Computed values

Mn2PdNi6 (C2/m) by MS1 (remark: doubtful: it includes the strain energy of another functional's geometry) -> E_form -0.13 eV/atom